amorphous In-Ga-O with In:Ga = 1:1, In atom (bonded to 6 O; 2.46 Å from the defect) at an O vacancy (charge 0; the missing O was bonded to 1 In and 2 Ga; nearest metals Ga at 1.7 Å, Ga at 1.7 Å, In at 2.5 Å, In at 2.9 Å and Ga at 3.2 Å)
functional: HSE06 on r2SCAN geometries
remark: such values missed their lab check, which had only other elements; a learned potential made the glass
¹¹⁵In NQCC (C_Q): -323 MHz

amorphous In-Ga oxide (In:Ga = 3:1), O atom (bonded to 3 In; 2.96 Å from the defect) at an O vacancy holding one H (charge -1; as H on metal; the missing O was bonded to 3 In and 1 Ga; nearest metals Ga at 1.3 Å, In at 1.7 Å, In at 2.6 Å, In at 2.6 Å and In at 3.7 Å)
functional: DFT-r2SCAN
remark: not checked against measurements; a learned potential made the glass; metals trap two of the electrons, and in HSE06 such forms are almost never as stable as charge +1; without the cell's charged background, about 0.2 eV higher per unit of positive charge; with the core hole its sign may differ
initial-state O 1s core-level binding energy shift relative to the O average in the defect-free film: -0.01 eV
O 1s binding energy shift in the initial-state approximation, relative to the same atom without the defect: -0.08 eV

CoCl<sub>2</sub>(10-14), reaction Co* + DME(g) → Co(DME)* (DME = 1,2-dimethoxyethane) at a top Co atom (originally bonded to 5 Cl), 1.49 nm² surface cell
functional: RPBE//r2SCAN+rVV10
remark: not checked against measurements
energy change on ligand uptake: 0.27 eV

a-InGaZnO<sub>4</sub> at a low density of 5.24 g/cm³, O vacancy (charge +1; the missing O was bonded to 1 Ga and 2 Zn; nearest metals Ga at 1.5 Å, Zn at 1.8 Å, Zn at 2.1 Å, Zn at 3.4 Å and Ga at 3.6 Å)
functional: LAK on r2SCAN geometries
remark: not checked against measurements; a learned potential made the glass; this form is never the stable one in HSE06
rms EPR linewidth ΔB<sub>rms</sub> (whole pattern, In, Ga and H hyperfine structure): 39.3 mT
standard deviation of the full EPR spectrum due to In, Ga and H hyperfine splittings excluding the largest-contributing nucleus: 12.3 mT
spin-density participation ratio normalised to a cell of about 170 atoms: 0.047

amorphous In-Ga-Zn oxide (In:Ga:Zn = 4:1:1), H atom (of a hydroxyl; nearest O at 0.999 and 1.66 Å; its O has In at 2.07 Å (which has 5 O), In at 2.16 Å (6 O)) at interstitial H (charge +1; as a hydroxyl; nearest metals In at 2.7 Å, In at 2.8 Å, In at 2.9 Å, In at 3.0 Å and In at 3.1 Å)
functional: HSE06 on r2SCAN geometries
remark: such values missed their lab check, which had only other elements; a learned potential made the glass; includes a lasting rearrangement of the glass
nuclear quadrupole coupling constant C_Q of ²H: 0.197 MHz
EFG asymmetry parameter η: 0.05

Si-O bond-breaking step in wet etching of Ga silicate by aqueous OH⁻ (cluster model Si(OH)<sub>3</sub>-OGa(OH)<sub>2</sub>(H<sub>2</sub>O)), 3 additional explicit H₂O, etchant at 1 mol L⁻¹, alternative pathway (associative) rather than the lowest found
functional: ωB97M-V/SMD//B3LYP-D4
remark: this method missed its lab check; the metal has fewer neighbors than in many solids, so may react far more easily than its film; the metal may hold too few waters; forms with a further bridge, which can be much lower, were left out
activation free energy at 25 °C (largest rise from the reactants or any earlier minimum): 106.8 kJ mol⁻¹

h-boron nitride (P6<sub>3</sub>/mmc, #194), boron vacancy, at the measured lattice, charge -2, spin 1/2, about Cs symmetry, nucleus: N with 2 B at 1.39 to 1.40 Å, with the most spin, mean of 2 alike
functional: DFT-HSE06
¹⁴N Fermi contact hyperfine constant: 100 MHz
¹⁴N dipolar HFCC A<sub>dip</sub> (A∥ = A<sub>iso</sub> + 2A_dip): 22.0 MHz
spin density integrated over the atom's Voronoi cell: 0.446 electrons
site-projected net spin of s character (PAW sphere): 0.039 electrons
p contribution to the site's PAW-sphere spin magnetisation: 0.315 electrons

S in place of one Pd atom 2.3 Å below the Pd(111) surface, S relaxes off the site
functional: RPBE on rescaled rev-vdW-DF2 geometries
remark: the same calculation in rev-vdW-DF2 missed its lab check on pure metals
reaction energy for substituting S for Pd, consuming H<sub>2</sub>S(g) and releasing H<sub>2</sub>(g) and Pd(s): 0.24 eV
energy of segregation from the corresponding site 4.5 Å deep to this site (negative if favorable): -0.21 eV

gas-phase reaction ZrCl(OH)⁻ → ZrCl + OH⁻
functional: ωB97M-V//ωB97X-D3(BJ)
remark: not checked against measurements; a ground state's spin is unsure
energy change on dissociation at 0 K: 5.05 eV

a-In–Ga–Zn–O with cation ratio In:Ga:Zn = 2:1:2, O atom (bonded to 1 In and 2 Zn at 1.82 to 2.09 Å), pristine, quenched model 2
functional: HSE06 on r2SCAN geometries
remark: such values missed their lab check; a learned potential made the glass
oxygen-17 quadrupolar coupling C_Q: 5.44 MHz

Si(110), with one H on each top Si atom, etch step Cl2(g) → Cl (on a further H) + Cl (on the site's own Si and its neighbour Si), with the surface's Si-Si (the named bond) and Si-H parted, which frees HCl (the first reaction of Cl2 near the Si-Si chain bond of (*Si)(*SiH)SiCl2; once the site has reacted with 1 HCl), 1.25 nm² cell
functional: RPBE//r2SCAN+rVV10
remark: r2SCAN+rVV10 missed its lab check on barriers; another bond may react more easily
barrier height ΔE‡ above the adsorbed pre-reaction complex: 0.57 eV
transition-state energy minus the sum of the isolated reactant energies: 0.68 eV
reverse barrier: 0.67 eV
overall E<sub>a</sub> (max. rise from any state to a later state): 0.68 eV

180° ferroelectric domain wall lying in the (10-10) plane of wurtzite GaN, m-plane IDB*, -2% basal-plane biaxial strain
functional: HSE06 on r2SCAN+rVV10 geometries
remark: not checked against measurements
wall energy: 346.7 mJ/m²
domain-wall sideways-motion barrier per unit area (entire wall advancing one step): 652.0 mJ/m²

a-SiO<sub>2</sub> (4.1 F/nm²), C atom (in C4H12HfO4; bonded to 3 H and O; C-O 1.40 Å; one of 3 alike) of reacted Hf(OMe)4 (split into C3H9HfO3 (on O) and CH3O (on Si)), at a coverage of 0.69/nm²
functional: PBEsol ΔSCF on r2SCAN+rVV10 geometries
remark: its lab check passed, but had no case like this; one small patch, and a learned potential made the glass; the surface is metastable, as it has a lower form; other products may be lower
C 1s XPS binding energy referred to the vacuum level of the surface before adsorption and calibrated to a single measured peak: 291.84 eV

amorphous HfO2 with 6.7 OH per nm², reaction O-H* + Hf(OtBu)4 → O-Hf(OtBu)3* + tBuOH (Hf(OtBu)4 = tetrakis(tert-butoxo)hafnium) at a full inhibitor layer of (dimethylamino)trimethylsilane (bound by SiMe3(NMe2) + H* → SiC3H9* + C2H7N; 2.5 per nm²), less one molecule per cell,, 1.19 nm² cell
functional: HSE06-D3(BJ)//r2SCAN+rVV10
remark: not checked against measurements; crowded by its periodic images; one patch of a glass that a learned potential made
barrier height measured from the adsorbed state: 1.63 eV

a-In–Ga–Zn–O with cation ratio In:Ga:Zn = 2:3:1, In atom (neighbours O at 2.08, 2.16, 2.20, 2.28 and 2.31 Å; nearest metal Ga at 3.01 Å; 2.01 Å from the defect) at an O vacancy (charge +1; the missing O was bonded to 2 In and 2 Ga; nearest metals Ga at 1.9 Å, In at 2.0 Å, In at 2.6 Å, Ga at 2.7 Å and Zn at 3.0 Å)
functional: DFT-r2SCAN
remark: not checked against measurements; a learned potential made the glass; this method's Ga and In couplings were 30 to 70% too small in two measured radicals; the isotropic part lacks core polarization; this form is never the stable one in HSE06
A<sub>iso</sub>(¹¹⁵In): 1334 MHz
¹¹⁵In hyperfine coupling tensor principal component (smallest in magnitude): 1283 MHz
principal value of A(¹¹⁵In) with the second-largest magnitude: 1287 MHz
A<sub>max</sub>(¹¹⁵In) (hyperfine principal value of largest magnitude): 1431 MHz

bare Mo(110), reaction MoCp2H2 → C10H11Mo* + H* (by C-H scission; MoCp2H2 = bis(cyclopentadienyl)dihydridomolybdenum) at a full inhibitor layer of bis(dimethylamino)dimethylsilane (bound by SiMe2(NMe2)2 → SiC6H17N2* + ½ H2; 2.0 per nm²), 1.54 nm² cell, gas at 10 Pa
functional: transition-state theory on rev-vdW-DF2//r2SCAN+rVV10
remark: not checked against measurements; from a constrained structure, not a true saddle; the inhibitors move aside, over an unknown barrier; the top may be a constrained point on the way into the layer; with estimated vibrations
lg(r<sub>net</sub> / s⁻¹) per site, competing pathways excluded, T = 150 °C: -11.9
lg(r<sub>net</sub> / s⁻¹) per site, competing pathways excluded, T = 250 °C: -9.8
lg(r<sub>net</sub> / s⁻¹) per site, competing pathways excluded, T = 350 °C: -8.4

Ruddlesden-Popper form of Sr<sub>2</sub>TiO<sub>4</sub>, (001) film at +3% biaxial strain, space group Aea2
functional: DFT (LDA)
remark: not checked against measurements; functionals give different space groups
theoretical E<sub>gap</sub>: 2.04 eV

F-terminated amorphous Al<sub>2</sub>O<sub>3</sub> (7.2 F nm⁻²), reaction MoOCl4 → MoOCl3* + Cl*, 10 Pa gas pressure, 1.11 nm² cell
functional: transition-state theory on HSE06-D3(BJ)//r2SCAN+rVV10
remark: r2SCAN+rVV10 missed its lab check on sticking probabilities; includes a rearrangement of the surface; one patch of a glass that a learned potential made; the product can fall back, so it assumes a further step that takes 1 s; the slab has a lower form; with estimated vibrations
lg(r<sub>net</sub> / s⁻¹) per site, competing pathways excluded, T = 150 °C: -1.2
lg(r<sub>net</sub> / s⁻¹) per site, competing pathways excluded, T = 250 °C: -2.4
lg(r<sub>net</sub> / s⁻¹) per site, competing pathways excluded, T = 350 °C: -4.4
lg(r<sub>net</sub> / s⁻¹) per site, competing pathways excluded, T = 450 °C: -5.8

ZrGeSb (P4/nmm, #129), r2SCAN-relaxed structure
functional: HSE06 + Boltzmann transport with a constant relaxation time
remark: the same calculation in r2SCAN missed its lab check on Hall coefficients for a constant mean free path; a component's sign depends on the scattering that is assumed; so anisotropic that a polycrystal's value can lie far from the mean
ordinary R<sub>H</sub> (B ∥ a, B → 0, 295 K): -1.40 ×10⁻¹⁰ m³/C
ordinary part of the weak-field Hall coefficient at 295 K for H//c (R<sub>H</sub> < 0 if electron-like): 2.59 ×10⁻¹⁰ m³/C
ordinary ⟨R<sub>H</sub>⟩ (295 K, B → 0, orientation average): -0.071 ×10⁻¹⁰ m³/C

(0001) face of beta-Si<sub>3</sub>N<sub>4</sub> bearing 6.0 NH<sub>2</sub> and 6.0 NH species per square nanometre, C atom (in C2H4O; bonded to 3 H and C) of reacted MeCHO (turned into C2H6NO (with NH2 from the slab, on Si)), at a coverage of 0.67/nm²
functional: HSE06 ΔSCF on r2SCAN+rVV10 geometries
remark: not checked against measurements; other products may be lower
core-level C 1s binding-energy shift (relative to C bonded to 3 H and C in gaseous MeCHO): -2.41 eV

N on O's site with added H near the interface of amorphous HfO2 on amorphous InGaZn4O7, 2.7 Å into the amorphous InGaZn4O7 from interface 1
functional: HISS
remark: one site in one model; the passivant doesn't stay bonded at the defect; includes a wider rearrangement of the stack; the same calculation in HSE06 missed its lab check
trap energy E<sub>T</sub> − E<sub>V</sub> for the +4/0 transition, with respect to the a-InGaZn<sub>4</sub>O<sub>7</sub> valence band: 2.09 eV

gaseous GeBr3I, name: tribromoiodogermane
functional: ωB97M-V//ωB97X-D3(BJ)
proportion of Br 4p character in the extra electron's orbital in the optimised anion structure: 35 %
proportion of Ge 4s character in the extra electron's orbital in the optimised anion structure: 29 %
proportion of I 5p character in the extra electron's orbital in the optimised anion structure: 28 %
proportion of Ge 4p character in the extra electron's orbital in the optimised anion structure: 4 %
RMS radius of the excess-electron orbital in the relaxed anion: 2.7 angstrom

cyclo[CH<sub>2</sub>CH<sub>2</sub>CH<sub>2</sub>CH<sub>2</sub>CHCH]* → cyclo[CH<sub>2</sub>CH<sub>2</sub>CH<sub>2</sub>CHCHCH]* + H* on W(110)
functional: r2SCAN+rVV10//rev-vdW-DF2
remark: the same calculation in rev-vdW-DF2 missed its lab check
energy barrier for the surface reaction from the adsorbed initial state: 0.26 eV
apparent activation energy relative to the gas-phase reactant: -1.98 eV

Ce-substituted Pca2₁ Hf<sub>0.5</sub>Zr<sub>0.5</sub>O<sub>2</sub>, 6.25% of cation sites, biaxially strained (0%) (001) film, single Hf<sub>15</sub>Zr<sub>15</sub>Ce<sub>2</sub>O<sub>64</sub> SQS, coherent polarization reversal, O-crossing path through Pbcm (cation planes traversed)
functional: HSE06 on r2SCAN+rVV10 geometries
remark: not checked against measurements
polarization reversal barrier: 181.0 meV per formula unit